Relaxed structures from a DFT study of Co on Ga's site at the perfect basal screw dislocation in GaN (P63mc)

They can include metastable forms and reference structures, such as a clean host or a free molecule. Learned potentials proposed many of the starting structures, and made any amorphous part.

The defect in the dipole's cell (CoGa287N288, net moment 4 μB), relaxed in r2SCAN:
576
Lattice="16.6421 -15.5336 1.5917 16.5744 15.5336 -1.592 0 0 12.7345" pbc="T T T"
N 23.27 7.438 -0.692
Ga 10.366 8.081 -0.623
N 12.207 7.449 -0.473
Ga 21.433 8.088 -0.521
N 21.436 10.042 -0.497
Ga 12.211 10.667 -0.482
N 21.431 4.873 -0.412
Ga 12.22 5.499 -0.417
N 17.738 7.458 -0.41
Ga 15.898 8.091 -0.399
N 15.9 10.041 -0.399
Ga 17.739 10.679 -0.396
Ga 21.406 2.923 -0.258
N 15.905 4.865 -0.315
Ga 17.741 5.508 -0.328
N 17.734 12.63 -0.32
Ga 15.896 13.266 -0.293
N 12.204 2.263 -0.185
N 17.726 2.275 -0.143
Ga 15.894 2.915 -0.149
N 15.931 -0.317 0.134
Ga 17.761 0.329 0.107
N 21.452 -0.321 0.197
Ga 12.241 0.317 0.179
N 3.86 2.275 0.21
Ga 29.744 2.913 0.199
N 17.77 -2.902 0.322
Ga 15.931 -2.267 0.298
Ga 23.258 0.348 0.268
N 12.246 -2.918 0.389
Ga 21.464 -2.272 0.418
N 10.43 -0.324 0.377
N 26.005 2.243 0.356
Ga 10.413 -2.269 0.531
N 23.3 -2.897 0.639
Ga 7.609 2.904 0.564
N 7.612 4.853 0.614
Ga 26.052 5.489 0.627
N 10.404 -5.5 0.652
Ga 23.309 -4.851 0.661
N 27.014 -5.502 0.947
Ga 6.7 -4.849 0.936
Ga 24.202 8.083 0.879
N 6.69 -2.894 0.964
Ga 24.22 2.901 1.018
N 24.221 4.85 0.974
Ga 9.443 5.489 0.967
N 9.431 7.442 0.955
Ga 27.025 -2.273 1.074
N 20.501 7.46 1.086
Ga 13.135 8.086 1.127
N 13.138 10.034 1.115
Ga 20.505 10.678 1.112
N 28.857 -2.92 1.211
Ga 4.854 -2.271 1.175
N 27.047 -0.33 1.239
N 9.393 2.248 1.244
N 13.147 4.859 1.199
Ga 20.502 5.511 1.18
N 14.975 7.453 1.193
Ga 18.661 8.094 1.175
N 18.664 10.045 1.187
Ga 14.975 10.675 1.195
Ga 6.644 0.35 1.319
N 18.664 4.872 1.27
Ga 14.982 5.503 1.263
N 14.975 12.624 1.283
Ga 18.658 13.267 1.28
N 4.838 -0.32 1.392
Ga 28.854 0.317 1.424
N 20.47 2.274 1.375
Ga 13.136 2.912 1.397
Ga 18.647 2.922 1.427
N 32.537 -0.318 1.462
Ga 1.149 0.328 1.485
N 14.969 2.271 1.458
N 15.003 -13.263 1.728
N 18.688 -0.315 1.726
Ga 15.001 0.322 1.708
Ga 20.512 0.339 1.738
Ga 18.679 -12.612 1.754
N 13.176 -0.323 1.786
N 28.814 2.263 1.781
Ga 4.794 2.926 1.842
N 18.698 -10.661 1.913
Ga 15.015 -10.03 1.922
N 15.009 -2.909 1.905
Ga 18.693 -2.265 1.906
Ga 26.987 2.906 1.948
N 13.18 -10.674 1.987
Ga 20.534 -10.021 2.001
N 15.009 -8.08 1.993
Ga 18.695 -7.438 2.009
N 18.698 -5.488 1.999
Ga 15.009 -4.858 1.993
N 20.531 -2.901 2.011
Ga 13.171 -2.272 1.953
N 24.301 -0.315 2.028
Ga 9.445 0.319 1.96
N 6.59 2.242 2.027
N 20.534 -8.072 2.097
Ga 13.168 -7.447 2.06
N 13.172 -5.499 2.074
Ga 20.538 -4.854 2.073
N 9.465 -8.092 2.233
N 9.463 -2.907 2.165
Ga 24.25 -2.257 2.24
N 26.996 4.85 2.179
Ga 6.663 5.49 2.195
Ga 24.236 -7.449 2.305
N 24.243 -5.494 2.275
Ga 9.472 -4.857 2.256
N 7.634 -5.495 2.505
Ga 26.08 -4.859 2.525
Ga 7.64 -2.257 2.545
N 23.269 7.443 2.492
N 26.072 -2.909 2.622
N 10.388 4.851 2.599
Ga 23.272 5.489 2.575
Ga 10.365 8.083 2.561
N 23.198 2.243 2.739
N 12.206 7.45 2.711
Ga 21.432 8.091 2.663
N 21.436 10.044 2.687
Ga 12.209 10.668 2.701
N 3.921 -2.902 2.766
Ga 29.779 -2.273 2.83
N 7.688 -0.312 2.758
Ga 26.054 0.317 2.833
Ga 10.378 2.907 2.833
N 21.429 4.877 2.771
Ga 12.219 5.5 2.767
N 17.737 7.459 2.774
Ga 15.897 8.091 2.785
N 15.899 10.042 2.785
Ga 17.738 10.68 2.788
Ga 21.402 2.927 2.927
N 15.904 4.865 2.868
Ga 17.74 5.509 2.856
N 17.734 12.631 2.864
Ga 15.895 13.266 2.891
N 29.786 -0.324 3.001
Ga 3.901 0.339 3.034
N 12.204 2.263 2.999
N 17.723 2.275 3.041
Ga 15.892 2.916 3.035
N 2.077 -0.316 3.051
Ga 31.609 0.322 3.072
N 17.758 -13.259 3.324
Ga 15.927 -12.618 3.334
N 15.928 -0.317 3.317
Ga 17.756 0.329 3.291
N 21.445 -0.318 3.382
Ga 12.241 0.317 3.363
N 3.86 2.275 3.394
Ga 29.745 2.913 3.382
N 15.938 -10.668 3.5
Ga 17.774 -10.025 3.511
N 17.769 -2.902 3.506
Ga 15.93 -2.267 3.481
Ga 23.25 0.354 3.455
N 26.002 2.248 3.536
N 21.463 -10.656 3.594
Ga 12.253 -10.034 3.603
N 17.772 -8.075 3.594
Ga 15.931 -7.442 3.585
N 15.934 -5.492 3.587
Ga 17.772 -4.853 3.582
N 12.246 -2.918 3.572
Ga 21.462 -2.269 3.603
N 10.43 -0.324 3.56
N 12.24 -8.083 3.66
Ga 21.465 -7.441 3.704
N 21.47 -5.488 3.682
Ga 12.244 -4.865 3.671
Ga 10.413 -2.268 3.715
Ga 7.61 2.904 3.747
Ga 10.399 -7.45 3.81
N 10.404 -5.498 3.835
Ga 23.308 -4.847 3.844
N 23.298 -2.892 3.821
N 7.613 4.854 3.797
Ga 26.052 5.492 3.81
N 23.302 -8.089 3.876
N 27.012 -5.499 4.131
Ga 6.701 -4.848 4.119
N 6.69 -2.893 4.147
N 9.43 7.444 4.139
Ga 24.202 8.087 4.062
Ga 24.217 2.907 4.202
N 24.221 4.855 4.157
Ga 9.443 5.491 4.15
Ga 27.02 -2.268 4.255
N 20.5 7.462 4.27
Ga 13.134 8.087 4.311
N 13.136 10.036 4.299
Ga 20.504 10.679 4.296
N 28.853 -2.918 4.394
Ga 4.854 -2.271 4.359
N 27.036 -0.324 4.417
N 9.393 2.248 4.427
N 13.146 4.86 4.383
Ga 14.981 5.503 4.447
Ga 20.5 5.514 4.364
N 14.974 7.454 4.377
Ga 18.661 8.096 4.359
N 18.664 10.046 4.37
Ga 14.974 10.676 4.378
Ga 6.644 0.35 4.503
N 18.663 4.873 4.453
N 14.971 12.626 4.467
Ga 18.658 13.268 4.463
N 4.838 -0.32 4.576
N 32.535 -0.318 4.647
Ga 28.847 0.318 4.605
N 14.968 2.271 4.642
N 20.466 2.276 4.558
Ga 13.135 2.912 4.581
Ga 18.644 2.923 4.611
Ga 1.147 0.328 4.669
N 15.003 -13.263 4.911
Ga 18.679 -12.612 4.938
N 18.683 -0.315 4.909
Ga 15 0.322 4.892
Ga 20.504 0.341 4.922
N 13.176 -0.322 4.97
N 28.812 2.264 4.964
Ga 4.794 2.926 5.026
N 18.698 -10.661 5.097
Ga 15.016 -10.03 5.106
N 15.009 -2.908 5.089
Ga 13.171 -2.272 5.137
Ga 18.691 -2.266 5.09
Ga 9.446 0.319 5.144
Ga 26.986 2.909 5.128
N 13.181 -10.674 5.171
Ga 20.534 -10.02 5.184
N 15.009 -8.08 5.177
Ga 13.168 -7.447 5.244
Ga 18.695 -7.438 5.193
N 18.698 -5.488 5.183
Ga 15.009 -4.858 5.177
N 20.53 -2.901 5.195
N 24.293 -0.308 5.208
N 6.59 2.243 5.21
N 20.534 -8.071 5.281
N 13.172 -5.498 5.258
Ga 20.538 -4.853 5.257
N 9.463 -2.905 5.348
N 9.465 -8.089 5.416
Ga 9.472 -4.856 5.44
Ga 24.247 -2.25 5.423
N 26.997 4.852 5.361
Ga 6.663 5.49 5.379
Ga 24.235 -7.446 5.489
N 24.241 -5.49 5.459
N 7.634 -5.492 5.689
Ga 26.079 -4.854 5.709
Ga 7.64 -2.256 5.729
N 23.268 7.447 5.675
Ga 10.364 8.086 5.745
N 26.069 -2.904 5.804
N 10.388 4.851 5.782
Ga 23.271 5.494 5.758
Ga 21.431 8.092 5.848
N 7.688 -0.312 5.941
N 23.196 2.251 5.916
N 12.205 7.451 5.895
N 21.435 10.045 5.871
Ga 12.208 10.671 5.885
N 3.921 -2.901 5.95
Ga 29.775 -2.271 6.013
Ga 26.046 0.324 6.015
Ga 10.378 2.907 6.017
N 21.429 4.88 5.953
Ga 12.219 5.501 5.951
Ga 17.74 5.509 6.04
N 17.737 7.459 5.958
Ga 15.897 8.092 5.968
N 15.899 10.042 5.968
Ga 17.738 10.68 5.971
N 17.734 12.631 6.047
Ga 21.399 2.93 6.109
N 15.904 4.866 6.052
Ga 15.895 13.266 6.074
N 2.077 -0.316 6.234
N 29.777 -0.322 6.185
Ga 3.901 0.339 6.217
N 12.204 2.263 6.183
N 17.722 2.275 6.225
Ga 15.891 2.916 6.219
Ga 31.604 0.322 6.256
N 17.757 -13.259 6.508
Ga 15.926 -12.618 6.518
N 15.928 -0.317 6.502
Ga 12.241 0.317 6.547
Ga 17.756 0.329 6.476
N 21.439 -0.318 6.563
Ga 23.232 0.37 6.627
N 3.86 2.275 6.577
Ga 29.743 2.913 6.565
N 15.938 -10.669 6.684
Ga 17.774 -10.025 6.695
N 17.768 -2.902 6.69
Ga 15.93 -2.267 6.665
N 10.43 -0.324 6.744
N 25.999 2.252 6.715
N 21.463 -10.656 6.778
Ga 12.254 -10.033 6.786
N 12.24 -8.083 6.843
N 17.771 -8.075 6.778
Ga 15.931 -7.442 6.769
N 15.934 -5.492 6.77
Ga 17.772 -4.853 6.766
N 12.246 -2.917 6.756
Ga 21.459 -2.267 6.786
Ga 21.465 -7.44 6.887
N 21.47 -5.487 6.866
Ga 12.244 -4.864 6.855
Ga 10.413 -2.268 6.899
Ga 7.609 2.904 6.931
Ga 10.4 -7.449 6.993
N 10.404 -5.497 7.019
Ga 23.308 -4.844 7.029
N 23.298 -2.883 7.008
N 7.612 4.854 6.98
Ga 26.052 5.494 6.991
N 23.302 -8.089 7.059
Ga 24.202 8.085 7.247
N 27.009 -5.495 7.315
Ga 6.7 -4.848 7.304
N 6.69 -2.893 7.331
N 24.223 4.863 7.335
Ga 9.443 5.491 7.333
N 9.43 7.444 7.321
Ga 27.014 -2.264 7.439
Ga 24.215 2.916 7.382
Ga 4.854 -2.271 7.542
Ga 20.502 5.511 7.549
N 20.501 7.461 7.455
Ga 13.134 8.087 7.494
Ga 18.661 8.095 7.543
N 13.137 10.036 7.481
Ga 20.505 10.679 7.48
N 28.847 -2.915 7.579
N 27.02 -0.319 7.608
N 9.392 2.248 7.611
N 13.146 4.86 7.566
N 18.664 4.872 7.637
Ga 14.982 5.503 7.631
N 14.974 7.454 7.56
N 18.664 10.045 7.554
Ga 14.975 10.676 7.561
N 14.973 12.625 7.65
Ga 18.658 13.267 7.647
Ga 6.644 0.35 7.686
N 20.465 2.272 7.739
N 4.838 -0.319 7.76
N 32.535 -0.318 7.829
Ga 28.84 0.319 7.792
N 14.968 2.271 7.826
Ga 13.135 2.912 7.765
Ga 18.645 2.921 7.795
Ga 1.147 0.328 7.851
N 15.001 -13.263 8.095
Ga 18.679 -12.612 8.122
N 18.685 -0.316 8.093
Ga 15.001 0.322 8.077
Ga 20.513 0.338 8.113
N 28.811 2.264 8.147
N 13.176 -0.323 8.154
Ga 4.794 2.926 8.209
N 18.698 -10.661 8.281
Ga 15.015 -10.03 8.289
N 15.009 -2.909 8.273
Ga 13.171 -2.272 8.321
Ga 18.692 -2.265 8.274
Ga 9.445 0.319 8.327
Ga 26.985 2.91 8.308
N 13.18 -10.674 8.355
Ga 20.534 -10.02 8.368
N 15.009 -8.08 8.36
Ga 13.168 -7.447 8.428
Ga 18.694 -7.438 8.377
N 13.171 -5.498 8.442
N 18.697 -5.488 8.367
Ga 15.009 -4.858 8.361
Ga 20.538 -4.854 8.441
N 20.529 -2.903 8.377
N 24.28 -0.281 8.38
N 6.59 2.243 8.394
N 20.534 -8.072 8.464
N 9.463 -2.906 8.532
N 26.995 4.852 8.544
N 9.466 -8.088 8.599
N 24.24 -5.491 8.642
Ga 9.472 -4.857 8.624
Ga 24.233 -2.25 8.617
Ga 6.663 5.49 8.562
Ga 24.235 -7.447 8.672
N 7.634 -5.493 8.873
Ga 26.076 -4.851 8.893
Ga 7.64 -2.256 8.913
Ga 23.274 5.484 8.944
N 23.269 7.441 8.86
Ga 10.365 8.084 8.926
N 26.06 -2.895 8.99
N 10.388 4.851 8.965
Ga 21.433 8.09 9.031
N 3.921 -2.902 9.134
N 7.687 -0.312 9.125
N 23.216 2.242 9.056
N 21.433 4.869 9.136
Ga 12.219 5.5 9.134
N 12.206 7.451 9.078
N 17.738 7.458 9.141
N 21.436 10.043 9.054
Ga 12.21 10.669 9.068
Ga 29.777 -2.271 9.196
Ga 26.051 0.338 9.223
Ga 10.378 2.907 9.2
N 15.905 4.865 9.236
Ga 17.741 5.508 9.224
Ga 15.898 8.091 9.152
N 15.9 10.041 9.151
Ga 17.739 10.68 9.155
N 17.734 12.631 9.23
Ga 21.415 2.911 9.283
Ga 15.895 13.266 9.257
N 2.077 -0.316 9.417
N 29.781 -0.322 9.365
Ga 3.901 0.339 9.4
Ga 31.607 0.323 9.438
N 12.204 2.263 9.366
N 17.724 2.274 9.409
Ga 15.893 2.915 9.403
N 17.757 -13.259 9.691
Ga 15.925 -12.618 9.701
N 15.93 -0.317 9.686
N 21.454 -0.319 9.743
Ga 12.241 0.317 9.731
Ga 17.759 0.328 9.66
Ga 29.742 2.913 9.749
Ga 15.93 -2.267 9.849
N 3.86 2.275 9.761
N 15.938 -10.669 9.868
Ga 17.774 -10.025 9.878
Ga 17.773 -4.852 9.95
N 12.246 -2.918 9.94
N 17.769 -2.902 9.875
N 10.43 -0.324 9.928
Co 23.303 0.318 9.868
N 26.012 2.252 9.903
N 21.463 -10.657 9.961
Ga 12.252 -10.034 9.97
N 12.24 -8.084 10.027
N 17.771 -8.075 9.962
Ga 15.931 -7.442 9.952
N 15.934 -5.492 9.954
N 21.469 -5.49 10.049
Ga 12.244 -4.865 10.039
Ga 21.461 -2.262 9.967
Ga 21.465 -7.442 10.071
Ga 10.413 -2.269 10.083
Ga 7.609 2.904 10.114
N 23.302 -8.09 10.242
Ga 10.398 -7.452 10.179
N 10.404 -5.5 10.204
Ga 23.307 -4.849 10.213
N 23.296 -2.895 10.194
N 7.613 4.853 10.164
Ga 26.047 5.482 10.178
Ga 24.202 8.083 10.431
N 27.012 -5.497 10.494
Ga 6.701 -4.849 10.487
N 6.69 -2.894 10.515
N 24.219 4.832 10.522
Ga 9.443 5.49 10.517
N 9.431 7.443 10.505
Ga 27.021 -2.267 10.624
Ga 24.211 2.867 10.554
N 20.501 7.457 10.637
Ga 4.854 -2.271 10.726
N 13.147 4.86 10.749
Ga 20.504 5.506 10.73
N 14.975 7.453 10.744
Ga 13.134 8.086 10.677
Ga 18.662 8.093 10.726
N 13.137 10.035 10.664
N 18.664 10.044 10.737
Ga 14.975 10.675 10.745
Ga 20.505 10.678 10.663
N 28.853 -2.918 10.76
N 27.041 -0.324 10.789
N 9.392 2.248 10.794
N 18.665 4.872 10.82
Ga 14.982 5.503 10.814
N 14.975 12.624 10.833
Ga 18.658 13.267 10.83
N 4.838 -0.32 10.943
Ga 6.644 0.35 10.87
N 20.475 2.277 10.922
Ga 13.136 2.912 10.948
N 32.536 -0.318 11.012
Ga 1.148 0.328 11.035
Ga 28.852 0.319 10.975
N 14.968 2.271 11.009
Ga 18.651 2.921 10.976
N 15.001 -13.263 11.278
Ga 18.679 -12.612 11.305
N 13.176 -0.323 11.338
N 18.692 -0.313 11.277
Ga 15.001 0.322 11.26
Ga 20.523 0.343 11.282
N 28.813 2.264 11.333
Ga 4.794 2.926 11.393
N 13.179 -10.674 11.538
N 18.697 -10.661 11.464
Ga 15.015 -10.031 11.473
N 15.009 -8.08 11.544
Ga 15.009 -4.858 11.544
N 15.009 -2.909 11.457
Ga 13.171 -2.272 11.505
Ga 18.695 -2.263 11.457
Ga 9.445 0.319 11.511
Ga 26.985 2.906 11.501
Ga 20.534 -10.021 11.552
N 20.534 -8.073 11.648
Ga 13.168 -7.447 11.612
Ga 18.695 -7.438 11.56
N 13.172 -5.499 11.625
N 18.698 -5.488 11.55
Ga 20.538 -4.853 11.624
N 20.531 -2.901 11.562
N 24.327 -0.332 11.591
N 6.59 2.242 11.577
N 9.463 -2.906 11.716
N 26.995 4.849 11.73
Ga 6.663 5.489 11.746
N 9.463 -8.096 11.784
N 24.243 -5.494 11.825
Ga 9.472 -4.857 11.808
Ga 24.258 -2.267 11.798
Ga 24.236 -7.449 11.856
N 7.634 -5.495 12.057
Ga 26.083 -4.862 12.077
Ga 7.64 -2.257 12.096
N 10.388 4.851 12.149
Ga 23.275 5.481 12.123
N 26.079 -2.915 12.174
N 3.922 -2.903 12.317
N 7.687 -0.313 12.309
N 23.202 2.234 12.287
Ga 29.779 -2.272 12.38
Ga 26.062 0.31 12.4
Ga 10.378 2.907 12.384
N 29.786 -0.324 12.55
N 2.077 -0.316 12.601
Ga 3.901 0.339 12.584
Ga 31.61 0.322 12.622
N 17.757 -13.259 12.875
Ga 15.926 -12.618 12.884
N 15.938 -10.669 13.051
N 21.463 -10.657 13.145
Ga 17.774 -10.025 13.062
N 17.771 -8.075 13.145
Ga 15.931 -7.442 13.136
N 15.934 -5.492 13.137
Ga 17.773 -4.852 13.133
Ga 12.252 -10.034 13.154
N 12.24 -8.084 13.21
N 21.469 -5.489 13.233
Ga 12.244 -4.866 13.222
Ga 21.465 -7.442 13.254
N 23.302 -8.09 13.426
Ga 10.398 -7.453 13.36
